Simulation summary

When MgSbO2F (P21/m) (uniaxially strained by -1% along [001]) is calculated with r²SCAN+rVV10, the E_strained − E_unstrained is 0.398 meV/atom and the σ (uniaxial, tension positive) is -0.956 GPa.

When ordered Cd0.5Zn0.5S (Pmn21) is calculated with rSCAN, the calculated minimum vertical band gap is 1.958 eV.

When Pb6CdSe7 (I4/mmm) is calculated with optB88-vdW, the enthalpy of formation is -0.61 eV per atom.

When CsNa2Bi (Pmmn) (external pressure of 3 GPa) is calculated with r2SCAN, the atomic volume is 30.2 Å³/atom.